First-principles data

r2SCAN+U+rVV10 run on CsTi2Cl7 [P21/m, monoclinic], at 600 K finished: frequency below which heat is carried in 100 nm grains (50%) = 35 cm-1, frequency below which heat is carried in 100 nm grains (90%) = 299 cm-1
r2SCAN+rVV10 and r2SCAN run on TeSe5 [C2, monoclinic] finished: largest shear thickness coupling k2 = 38.2 %, largest clamped film e31f = 0.97 C/m², largest harvesting figure = 6.2 GPa
DFT-r2SCAN run on Mg14ZnIn [P4/mmm, tetragonal] finished: resistivity rise at 300 K = 0.36 % per K, resistivity at 77 K = 1.0 μΩ cm, resistivity of 8nm wire along best of three axes at 300 K = 19 μΩ cm, current weighted mean free path at 300 K = 17 nm, Drude lifetime at 300 K = 15 fs, electronic thermal conductivity by Wiedemann Franz at 300 K = 120 W/(m K)
r2SCAN + SOC run on ordered LiTa0.5Nb0.5O3 [P4mm, tetragonal], n-type carriers finished: highest power factor over relaxation time (300 K) = 13 ×10¹⁰ W/(m K² s), highest power factor over relaxation time (600 K) = 27 ×10¹⁰ W/(m K² s), highest power factor over relaxation time (900 K) = 40 ×10¹⁰ W/(m K² s)
DFT-r2SCAN run on MgZrN2 [I41/amd], at 600 K finished: cubic forces at classical thermal displacements percent of harmonic = 15, four phonon percent of heat carrying phonons scattering = 16, tunnelling percent of conductivity = 11
r2SCAN+U+rVV10 run on Co2(TeO3)Cl2 [P21/m, monoclinic], at 300 K finished: cubic forces at classical thermal displacements percent of harmonic = 17, four phonon percent of heat carrying phonons scattering = 11, tunnelling percent of conductivity = 9
DFT-r2SCAN run on wurtzite ZnS [P63mc, hexagonal] finished: largest longitudinal e = 0.17 C/m², largest longitudinal d = 1.9 pC/N, largest shear d = 3.7 pC/N, size of hydrostatic d = 0.6 pC/N, largest longitudinal g = 23.9 mV m/N, largest thickness coupling k2 = 0.3 %
r2SCAN+rVV10 run on BSeF [R3m] finished: mean phonon frequency (B) = 665 cm-1, mean phonon frequency (Se) = 188 cm-1, mean phonon frequency (F) = 327 cm-1
DFT-r2SCAN run on Ba2Mn3As2O2 [I4/mmm, tetragonal] finished: rms displacement at 298 K (Ba, c) = 0.087 Å, rms displacement at 298 K (Ba, perpendicular to c) = 0.087 Å, rms displacement at 298 K (Mn, c) = 0.112 Å, rms displacement at 298 K (Mn, perpendicular to c) = 0.083 Å, rms displacement at 298 K (As, c) = 0.095 Å, rms displacement at 298 K (As, perpendicular to c) = 0.084 Å
DFT-r2SCAN run on Li2Sr6Cr2ON8 [P-1, triclinic] (remark: without LO-TO splitting) finished: highest zone-center phonon frequency = 860 cm-1
DFT-r2SCAN run on HoWB4 [Pbam, orthorhombic], at 600 K finished: lattice thermal conductivity = 15 W/(m K), isotopically pure lattice thermal conductivity = 16 W/(m K), lattice thermal conductivity in 100 nm grains = 8.0 W/(m K), lattice thermal diffusivity = 4.3 mm²/s, isochoric heat capacity = 3.49 MJ/(m³ K), heat capacity weighted anharmonic linewidth percent of frequency = 0.94
DFT-r2SCAN run on TiMnIrGe [F-43m, cubic] finished: electronic permittivity = 26.1, ionic permittivity = 25.2, refractive index = 5.11, birefringence = 0.000, reflectance below the gap = 0.453, electronic polarisability = 11.3 Å³ per formula unit
DFT-r2SCAN run on Sr4MgFe2O6S2 [P-4m2, tetragonal], at 300 K finished: median speed (heat carriers along the worst direction) = 2.1 km/s, median lifetime (heat carriers along the worst direction) = 21 ps
r2SCAN+U run on Cu2NiF5 [Cmcm, orthorhombic], at 300 K finished: frequency below which heat is carried (50%) = 52 cm-1, frequency below which heat is carried (90%) = 155 cm-1
DFT-r2SCAN run on GdNbO4 [P2/c, monoclinic], at 600 K finished: median free path (heat carriers) = 12 nm, median speed (heat carriers) = 3.0 km/s, median lifetime (heat carriers) = 3.6 ps
DFT-r2SCAN run on Pr4NS3Cl3 [P63mc, hexagonal] (remark: signs depend on the cell's orientation) finished: ions' part of the Pockels coefficient (r33) = -2.71 pm/V, ions' part of the Pockels coefficient (r13) = 0.36 pm/V, ions' part of the Pockels coefficient (r51) = -0.15 pm/V
DFT-r2SCAN run on AlTaO4 [Pnc2], at 600 K finished: cubic forces at classical thermal displacements percent of harmonic = 17, four phonon percent of heat carrying phonons scattering = 6, tunnelling percent of conductivity = 19
r2SCAN+rVV10 run on Ba2MgSnS5 [Cmc21, orthorhombic] (remark: without LO-TO splitting) finished: highest zone-center phonon frequency = 385 cm-1
r2SCAN+U run on YTiO3 [Cc], at 600 K finished: lattice thermal conductivity (a) = 2.6 W/(m K), lattice thermal conductivity (b) = 2.4 W/(m K), lattice thermal conductivity (c) = 3.6 W/(m K)
DFT-r2SCAN run on MgZnSeS [R3m, rhombohedral] finished: electronic permittivity = 4.94, ionic permittivity = 2.85, refractive index = 2.22, birefringence = 0.070, reflectance below the gap = 0.144, electronic polarisability = 12.3 Å³ per formula unit
r2SCAN+U+rVV10 and HSE06 run on Al2TiBr8 [C2/c, monoclinic] finished: electronic permittivity = 3.14, ionic permittivity = 1.08, refractive index = 1.77, birefringence = 0.086, reflectance below the gap = 0.077, electronic polarisability = 33.3 Å³ per formula unit
DFT-r2SCAN run on Cu2FeSiS4 [I-42m, tetragonal], at 600 K finished: median free path (heat carriers) = 74 nm, median speed (heat carriers) = 2.8 km/s, median lifetime (heat carriers) = 18 ps
r2SCAN+rVV10 run on BaAl2S4 [P4/nbm, tetragonal] finished: highest phonon frequency = 525 cm-1, highest longitudinal phonon frequency at gamma = 525 cm-1, mean phonon frequency = 249 cm-1, Debye temperature of the mean phonon frequency = 477 K, widest phonon gap = 31 cm-1, zero point energy = 46.3 meV/atom
DFT-r2SCAN run on Mg2AlVO6 [R3, rhombohedral] (remark: signs depend on the cell's orientation) finished: second-harmonic coefficient (d33) = 17.9 pm/V, second-harmonic coefficient (d22) = -5.97 pm/V, second-harmonic coefficient (d31) = -5.46 pm/V, second-harmonic coefficient (d11) = -1.39 pm/V
DFT-r2SCAN run on IrSbS [Pca21, orthorhombic] finished: strongest infrared line = 207 cm-1, strongest infrared line's intensity = 125 km/mol, total infrared intensity = 509 km/mol, highest polar longitudinal frequency = 365 cm-1
DFT-r2SCAN run on Ba3WO6 [R-3, rhombohedral], at 600 K finished: lattice thermal conductivity within one 100 nm grain (a) = 1.4 W/(m K), lattice thermal conductivity within one 100 nm grain (b) = 1.4 W/(m K), lattice thermal conductivity within one 100 nm grain (c) = 1.2 W/(m K)
r2SCAN+U and HSE06 run on CaNiCoF6 [P42nm] finished: highest polar longitudinal frequency = 532 cm-1
r2SCAN + SOC run on Ba3Si2P4 [C2/c, monoclinic], valence-band holes (remark: The undoped crystal's own electrons and holes change the coefficient by 10 μV/K or more up to 10¹⁹ per cm³ at 900 K, and the second set's often at heavier doping and lower temperature too. Those values, of which some even have their sign reversed, hang on the gap, and on giving electrons and holes the same relaxation time. r2SCAN usually makes a gap too narrow. HSE06 gives these bands a gap of 1.24 eV) finished: Seebeck coefficient at 900 K (doping 1e+18 per cm³) = -45 μV/K, Seebeck coefficient at 900 K (doping 1e+19 per cm³) = 488 μV/K, Seebeck coefficient at 900 K (doping 1e+20 per cm³) = 319 μV/K, Seebeck coefficient at 900 K (doping 1e+21 per cm³) = 130 μV/K
r2SCAN+rVV10 run on BaS3 [P-421m, tetragonal], at 300 K finished: cubic forces at classical thermal displacements percent of harmonic = 20, four phonon percent of heat carrying phonons scattering = 8, tunnelling percent of conductivity = 4
r2SCAN+U run on TaMoO5 [C2/c, monoclinic] finished: net magnetic moment = 0.14 μB/atom
r2SCAN+rVV10 run on Tl3NbSe4 [Pmn21, orthorhombic] finished: formation energy = -0.60 eV/atom
r2SCAN + SOC run on Ba2La2ZnW2O12 [R-3], holes (remark: The holes are so heavy that they may hop rather than move in bands, which the calculation assumes) finished: Seebeck coefficient at 600 K (doping 1e+18 per cm³) = 823 μV/K, Seebeck coefficient at 600 K (doping 1e+19 per cm³) = 625 μV/K, Seebeck coefficient at 600 K (doping 1e+20 per cm³) = 426 μV/K, Seebeck coefficient at 600 K (doping 1e+21 per cm³) = 228 μV/K